Compound & Symmetry & Theory & Remark & Alloy formation enthalpy from the P-3m1 parent compounds VS2 and NbS2 [meV atom⁻¹] \\
\hline
Nb2VS6 & P-31m & TM & doubtful: it includes the strain energy of another functional's geometry & 7.378 \\
NbV2S6 & P-31m, trigonal & LDA+SOC & doubtful: it includes the strain energy of another functional's geometry & 28.63 \\